First-principles data

Formula & Symmetry & Case & Theory & Remark & Substitutional energy [eV] \\
\hline
Ti2Ag & I4/mmm & As_Ti center, 1 of 18 replaced & SCAN+rVV10 & doubtful: it includes the strain energy of another functional's geometry & -0.9 \\
HfTi4C2N3 & I4mm & Zr_Hf center, 1 of 5 replaced & optPBE-vdW & doubtful: it includes the strain energy of another functional's geometry & 0.2 \\
LiGaSi2O6 clinopyroxene & C2/c & Sb_Si center, 1 of 8 replaced & MACE-MPA-0 (machine-learned potential) & - & 5.8 \\
Rb2Cu2TiS4 & P42/mcm & Hg substituting for Cu, 1 in 8 & LDA & doubtful: it includes the strain energy of another functional's geometry & 1.7 \\
Co2AgAl & P-6m2 & Mg_Ag center, 1 of 9 replaced & r2SCAN & doubtful: it includes the strain energy of another functional's geometry & -0.9 \\
Heusler NbRu2Al & - & Co_Ru center, 1 of 16 replaced & PBEsol & - & 0.8 \\
Ru2Al3 & I4/mmm & Ti_Al center (next to 6 Al and 8 Ru), 1 of 15 replaced & PBEsol & - & -0.4 \\
1T-TiS2 & P-3m1 & Cr substituting for Ti, 1 in 9 & PET-OMat-S (machine-learned potential) & doubtful: it includes the strain energy of another functional's geometry & 2.2 \\
Zr2PtPdCu2In2 & P-4m2 & Ni_Cu center (site 1 of 2), 1 of 8 replaced & MACE-MPA-0 (machine-learned potential) & - & -0.2 \\
CsCl-type IrAl & - & Pd_Al center, 1 of 16 replaced & SG4 & - & 2.2 \\
RbNaZnS2 & C2/c & Cu_Zn center, 1 of 6 replaced & r2SCAN+D4 & - & 1.9 \\
Li2CuO2 & C2/m & N_O center, 1 of 12 replaced & PBEsol & - & 3.7 \\
TiS3 & P21/m & Ir_S center (site 2 of 3), 1 of 24 replaced & rVV10 & - & 2.7 \\
D019 MoIr3 & - & In_Ir center, 1 of 18 replaced & PBEsol & - & 1.8 \\
A-site-ordered spinel CuInCr4S8 & - & P_S center (next to 3 Cr and 1 In), 1 of 16 replaced & PBEsol & - & 1.4 \\
δ-Pd2Al3 & P-3m1 & W_Pd center, 1 of 18 replaced & optB86b-vdW & doubtful: it includes the strain energy of another functional's geometry & 3.4 \\
KCd4P3 & R-3m & Ga_Cd center (3-fold site), 1 of 16 replaced & r2SCAN & doubtful & 0.5 \\
ferroelectric LiNbO3 & R3c & Lu_Nb center, 1 of 8 replaced & PBEsol & doubtful: the cell isn't fully relaxed & 3.7 \\
LiZrPdIn & F-43m & Hg substituting for In, 1 in 8 & PBEsol & - & 0.9 \\
La2IrIn8 & Cmmm & Sr_La center, 1 of 6 replaced & optB88-vdW & doubtful: it includes the strain energy of another functional's geometry & 0.4 \\
In8P3As5 & Cm & Pb_In center (site 6 of 6), 1 of 16 replaced & LDA & doubtful: it includes the strain energy of another functional's geometry & 1.1 \\
LaScRhSi2 & I-4m2 & Sn_Si center, 1 of 10 replaced & optPBE-vdW & - & 0.6 \\
LiF2H & R-3m & S_F center, 1 of 16 replaced & r2SCAN & - & 6.7 \\
Hf2TaS4Se2 & P-3m1 & Bi_S center (site 2 of 2), 1 of 16 replaced & r2SCAN+D3(BJ) & - & 3.6 \\